Calculated properties

- amorphous In-Zn oxide (In:Zn = 1:3), Zn atom (bonded to 4 O; 2.96 Å from the defect) at an O vacancy (charge 0; the missing O was bonded to 1 In and 3 Zn; nearest metals Zn at 1.5 Å, Zn at 1.5 Å, In at 2.1 Å, Zn at 2.5 Å and Zn at 3.0 Å): LAK on r2SCAN geometries (remark: such values missed their lab check; a learned potential made the glass; it may ionize in a larger cell) C_Q (e²qQ/h) of ⁶⁷Zn 32.7 MHz
- amorphous indium zinc oxide with an atomic In:Zn ratio of 1:2, Zn atom (neighbours O at 1.99, 2.05, 2.06 and 2.07 Å; H at 1.82 Å; nearest metal Zn at 2.89 Å; 1.82 Å from the defect) at interstitial H (charge -1; as H on metal; nearest metals Zn at 1.8 Å, In at 2.0 Å, Zn at 2.8 Å, Zn at 3.0 Å and In at 3.0 Å): LAK on r2SCAN geometries (remark: such values missed their lab check; a learned potential made the glass; usually not the lowest form at this charge) C_Q (e²qQ/h) of ⁶⁷Zn 11.5 MHz, EFG asymmetry parameter η 0.67
- amorphous indium gallium zinc oxide with an atomic ratio of In:Ga:Zn = 2:1:3, Zn atom (bonded to 4 O; 3.96 Å from the defect) at an O vacancy (charge 0; the missing O was bonded to 2 In, 1 Ga and 1 Zn; nearest metals In at 1.7 Å, Zn at 1.9 Å, Ga at 2.1 Å, In at 2.7 Å and Zn at 3.7 Å): HSE06 on r2SCAN geometries (remark: such values missed their lab check; a learned potential made the glass) C_Q (e²qQ/h) of ⁶⁷Zn 25.1 MHz
- amorphous indium gallium zinc oxide with an atomic ratio of In:Ga:Zn = 1:3:6, Zn atom (bonded to 4 O at 1.90 to 2.04 Å), defect-free, quenched sample 5: HSE06 on r2SCAN geometries (remark: such values missed their lab check; a learned potential made the glass) C_Q (e²qQ/h) of ⁶⁷Zn -19.9 MHz
- amorphous Ga-Zn oxide (Ga:Zn = 1:2), Zn atom (bonded to 4 O; 3.45 Å from the defect) at an O vacancy holding two H (charge +2; as one H on metal and a hydroxyl; the missing O was bonded to 4 Zn; nearest metals Zn at 1.8 Å, Zn at 1.9 Å, Zn at 2.1 Å, Zn at 2.4 Å and Zn at 3.4 Å): HSE06 on r2SCAN geometries (remark: such values missed their lab check; a learned potential made the glass) C_Q (e²qQ/h) of ⁶⁷Zn 32.5 MHz
- amorphous indium gallium zinc oxide with an atomic ratio of In:Ga:Zn = 3:2:1, Zn atom (bonded to 5 O at 1.89 to 2.48 Å), defect-free, quenched sample 8: HSE06 on r2SCAN geometries (remark: such values missed their lab check; a learned potential made the glass) C_Q (e²qQ/h) of ⁶⁷Zn -34.4 MHz
- amorphous gallium zinc oxide with an atomic Ga:Zn ratio of 1:5, Zn atom (bonded to 4 O; 3.14 Å from the defect) at an O vacancy (charge 0; the missing O was bonded to 4 Zn; nearest metals Zn at 1.6 Å, Zn at 1.7 Å, Zn at 1.7 Å, Zn at 2.0 Å and Zn at 3.1 Å): DFT-r2SCAN (remark: such values missed their lab check; a learned potential made the glass) C_Q (e²qQ/h) of ⁶⁷Zn 22.8 MHz, EFG asymmetry parameter η 0.88
- amorphous Ga-Zn oxide (Ga:Zn = 1:1), Zn atom (with a share of the trapped electrons; neighbours O at 1.93 and 2.16 Å; nearest metal Zn at 2.41 Å; 1.53 Å from the defect) at an O vacancy with one H 2.2 Å away (charge -1; as H on metal; the missing O was bonded to 1 Ga and 3 Zn; the metals nearest to the vacant site are Zn at 1.5 Å, Zn at 1.9 Å, Zn at 2.1 Å, Ga at 2.3 Å and Ga at 3.4 Å): DFT-r2SCAN (remark: such values missed their lab check; a learned potential made the glass; the structure isn't a minimum in HSE06; metals trap two of the electrons) C_Q (e²qQ/h) of ⁶⁷Zn -36.9 MHz, EFG asymmetry parameter η 0.72
- amorphous indium gallium zinc oxide with an atomic ratio of In:Ga:Zn = 2:1:2, Zn atom (with a share of the trapped electrons; neighbours O at 1.94, 1.99 and 2.09 Å; nearest metal Ga at 2.45 Å; 1.84 Å from the defect) at an O vacancy (charge 0; the missing O was bonded to 1 In, 1 Ga and 1 Zn; nearest metals Ga at 1.7 Å, Zn at 1.8 Å, Zn at 2.6 Å, In at 2.9 Å and Ga at 3.7 Å): LAK on r2SCAN geometries (remark: such values missed their lab check; a learned potential made the glass; the sign means little, as η is near 1) C_Q (e²qQ/h) of ⁶⁷Zn 16.9 MHz, EFG asymmetry parameter η 0.90
- amorphous indium zinc oxide with an atomic In:Zn ratio of 2:1, Zn atom (bonded to 4 O; 2.37 Å from the defect) at interstitial H (charge -1; as a hydroxyl; nearest metals Zn at 2.4 Å, Zn at 2.7 Å, Zn at 2.7 Å, In at 2.8 Å and In at 2.9 Å): HSE06 on r2SCAN geometries (remark: such values missed their lab check; a learned potential made the glass; it may ionize in a larger cell; metals trap two of the electrons, and in HSE06 such forms are almost never as stable as charge +1; includes a lasting rearrangement of the glass) C_Q (e²qQ/h) of ⁶⁷Zn -23.7 MHz
- amorphous In-Zn oxide (In:Zn = 1:5), Zn atom (bonded to 4 O; 3.56 Å from the defect) at an O vacancy (charge +2; the missing O was bonded to 4 Zn; nearest metals Zn at 2.2 Å, Zn at 2.2 Å, Zn at 2.3 Å, Zn at 2.6 Å and In at 2.9 Å): DFT-r2SCAN (remark: such values missed their lab check; a learned potential made the glass) C_Q (e²qQ/h) of ⁶⁷Zn -16.4 MHz, EFG asymmetry parameter η 0.79
- amorphous indium gallium zinc oxide with an atomic ratio of In:Ga:Zn = 5:1:6, Zn atom (bonded to 4 O and 1 H; to 5 O without the defect; 1.95 Å from the defect) at an O vacancy with one H 3.3 Å away (charge -1; as H on metal; the missing O was bonded to 2 In and 2 Zn; the metals nearest to the vacant site are In at 1.6 Å, Zn at 1.8 Å, Zn at 2.0 Å, Zn at 2.3 Å and Zn at 3.6 Å): LAK on r2SCAN geometries (remark: such values missed their lab check; a learned potential made the glass; it may ionize in a larger cell; metals trap two of the electrons, and in HSE06 such forms are almost never as stable as charge +1) C_Q (e²qQ/h) of ⁶⁷Zn -20.4 MHz
- amorphous gallium zinc oxide with an atomic Ga:Zn ratio of 2:1, Zn atom (bonded to 4 O; 3.95 Å from the defect) at interstitial H (charge -1; as H on metal; nearest metals Ga at 1.6 Å, Zn at 1.8 Å, Ga at 2.9 Å, Ga at 3.2 Å and Zn at 3.2 Å): LAK on r2SCAN geometries (remark: such values missed their lab check; a learned potential made the glass; usually not the lowest form at this charge) C_Q (e²qQ/h) of ⁶⁷Zn -25.1 MHz